Computed values

1. monoclinic Ga2O3, H(i) migration, path: the lowest for long-range travel along one line, charge +1: hybrid DFT (HSE06) (remark: not checked against measurements) lowest eigenvalue of the saddle-point elastic dipole tensor relative to the orientation-averaged ground state (positive for lattice expansion) -8.0 eV, middle principal value of the elastic dipole difference between the transition state and the orientational average of the ground state, positive for expansion -2.1 eV, max. principal value of the migration dipole tensor, transition state minus orientational average of the ground state (> 0 for expansion) 1.0 eV
2. GaP: DFT (PBEsol) on-site IFC of P (isotropic) 12.5 eV/Å²
3. InP, C(In), Δμ_i = 0 for all elements, relative to the elemental phases: rev-vdW-DF2 with HSE06 band edges (remark: not checked against measurements) defect formation energy E^f for a mid-gap Fermi level 3.95 eV, favored charge state for the Fermi level at the gap center 1 e
4. TiI2 on the Si/Ti-terminated (0001) surface of Ti5Si3: rev-vdW-DF2 (remark: this method missed its lab check; some starts fell apart, so it may be short-lived) formation energy relative to Ti(s), HI(g) and H2(g) -4.96 eV
5. amorphous gallium-zinc oxide (1:5 Ga:Zn), O vacancy (charge +1): HSE06 on r2SCAN geometries (remark: not checked against measurements; a learned potential made the glass; such forms are almost never the stable ones; some sites may ionize in a larger cell; some sites aren't minima in HSE06) σ of the entire EPR pattern (In, Ga and H hfs), avg. of 30 sites 30.7 mT, total In, Ga and H hyperfine broadening of the ESR signal (1σ), lowest of 30 sites 0.2 mT, standard deviation σ of the entire electron paramagnetic resonance spectrum due to indium, gallium and hydrogen hyperfine splittings, largest of 30 sites 84.4 mT, spread in overall ESR rms width from combined In, Ga and H hfs (1σ over 30 sites) 30.9 mT
6. CaNi2Si2 in I4/mmm, J ⟂ [010] within the (101) surface plane, single crystal, Fuchs-Sondheimer-type diffuse surfaces with p = 0: r2SCAN + a Boltzmann size-effect model (remark: not checked against measurements; its bulk resistivity comes from a calculation that missed its lab check) thin-film resistivity at 295 K and 5 nm thickness 22.5 micro-ohm cm, thin-film resistivity at 295 K and 10 nm thickness 17.3 micro-ohm cm, thin-film resistivity at 295 K and 20 nm thickness 14.6 micro-ohm cm
7. reaction of IrF6 with HI to form IrF5I and HF in the gas phase: r2SCAN-D4//ωB97X-D3(BJ) (remark: the same calculation in ωB97M-V missed its lab check on activation energies; strong spin-orbit coupling is left out) transition-state enthalpy at 298 K (relative to the separated reactants, quartet path, step 2 of 2) 55.3 kJ/mol
8. clean W(110) surface, reaction HfCl4 → HfCl3* + Cl* at a full inhibitor layer of thiophene (bound by thiophene → C4H4S*; 2.7 per nm²), 1.48 nm² supercell, gas pressure 10 Pa: transition-state theory on rev-vdW-DF2//r2SCAN+rVV10 (remark: not checked against measurements; from a constrained structure, not a true saddle; the product can fall back, so it assumes a further step that takes 1 s; with estimated vibrations) common logarithm of the net per-site reaction rate in s⁻¹ at 150 °C, competition from other reactions ignored -9.2, common logarithm of the net per-site reaction rate in s⁻¹ at 250 °C, competition from other reactions ignored -10.1, common logarithm of the net per-site reaction rate in s⁻¹ at 350 °C, competition from other reactions ignored -10.7